Simulation summary

1. B3 aluminum arsenide: HSE06@PBE calculated smallest direct gap 2.770 eV [observed: smallest direct gap = 3.13 eV (Gamma-Gamma)]
2. RbLuAg8Sb4 [C2/m]: PET-OMAD-S (machine-learned potential) average volume per atom 22 Å3/atom
3. B1 hafnium carbide: RPBE DOS within ~0.2 eV of E_F 0.138 states/eV per atom
4. Bi₂AlFeO₆ [R3], +1.5% uniaxial strain along [0001]: HSEsol (remark: not the ground state) magnetic moment 0.5 μB/atom
5. RuNiSi₄ [P4/mmm]: PET-OMat-S (machine-learned potential) (remark: without LO-TO splitting) maximum zone-center phonon frequency (no LO-TO splitting) 372 cm⁻¹
6. LaScAl₂O₆ [R3]: MACE-MPA-0+D3(BJ) (machine-learned potential) (remark: without LO-TO splitting) maximum zone-center phonon frequency (no LO-TO splitting) 739 cm⁻¹
7. Tl₂Te₅ [I4/m]: PBEsol lowest Γ-point phonon frequency excluding acoustic modes (imaginary reported as negative) 13.29 cm⁻¹
8. Ta₄NbC₅ [R-3m], +2% biaxial strain in the (0001) plane: optB88-vdW DOS within ~0.2 eV of E_F 0.361 states/eV per atom
9. BiFe₂AlO₆ [R3]: SCAN harmonic mean of the directional hole effective masses 1.347 mₑ, largest atomic spin magnetic moment 3.985 Bohr magnetons
10. TaGa3 [I4/mmm]: LAK DOS within ~0.2 eV of E_F 0.146 states/eV per atom
11. In3GaSb2As2 [P3m1]: MACE-MPA-0 (machine-learned potential) average volume per atom 32 Å3/atom
12. ZnTiIr₂ [Fm-3m]: LDA average volume per atom 14 Å3/atom
13. Sn₃GeSSe₇, two-dimensional structure, +2% biaxial strain in its plane: PBE calculated energy gap 0.6 eV
14. Pb₂SbNbO₆ [Amm2]: PBEsol longest Nb bond length in the first coordination shell 1.924 Å
15. InGaP₂ [Cm], at 1.5 GPa: PBE+D3 average volume per atom 23 Å3/atom
16. Cd₂Zn₂S₃Se [P3m1]: Stillinger-Weber (force field) (remark: without LO-TO splitting) maximum zone-center phonon frequency (no LO-TO splitting) 445 cm⁻¹